{"formula": "KAg2SbSe4", "sg": "I-42m", "xc": "HSE06", "calculated energy band gap [eV]": 0.65}
{"formula": "MnTl3Sb2Se6", "sg": "C2/m", "xc": "HSE06", "calculated energy band gap [eV]": 0.00}
{"formula": "IrNaH2Cl8", "sg": "C2/m", "xc": "HSE06", "calculated energy band gap [eV]": 1.27}
{"formula": "Ag2MgF4", "sg": "Cmmm", "xc": "HSE06", "calculated energy band gap [eV]": 2.92}
{"formula": "indium manganite (MnInO3)", "sg": "P6_3/mmc", "xc": "GW (G₀W₀@r²SCAN)", "calculated energy band gap [eV]": 1.42}
{"formula": "palladium arsenide (Pd13As2)", "sg": "P-1", "xc": "r2SCAN", "calculated energy band gap [eV]": 0.00}
{"formula": "VFrTeO6", "sg": "Imma", "xc": "HSE06", "calculated energy band gap [eV]": 2.85}
{"formula": "sodium copper beryllium oxide (Na2CuBe2O4)", "sg": "C2/m", "xc": "HSE06", "calculated energy band gap [eV]": 3.73}
{"formula": "ScHBr2", "sg": "R3m", "xc": "HSE06", "calculated energy band gap [eV]": 3.53}
{"formula": "LaPd3P", "sg": "Aea2", "xc": "HSE06", "calculated energy band gap [eV]": 0.00}
{"formula": "Fe2OF3", "sg": "Pmn2_1", "xc": "HSE06", "calculated energy band gap [eV]": 1.60}
{"formula": "AlSb2Se2Cl4", "sg": "P-1", "xc": "r²SCAN+rVV10", "calculated energy band gap [eV]": 1.30}
{"formula": "barium germanate (BaGeO3)", "sg": "P-1", "xc": "HSE06", "calculated energy band gap [eV]": 5.24}
{"formula": "Pd3CuZn2 intermetallic", "sg": "P4/mmm", "xc": "r2SCAN", "calculated energy band gap [eV]": 0.00}
{"formula": "actinium plutonium hydride (Ac2PuH8)", "sg": "Immm", "xc": "HSE06", "remark": "HSE06 closes the semilocal gap, though in our runs on magnetic salts it nearly always widened so narrow a gap, so its electrons may have settled in another state", "calculated energy band gap [eV]": 0.00}
{"formula": "MgHfZr2", "sg": "R-3m", "xc": "r2SCAN", "calculated energy band gap [eV]": 0.00}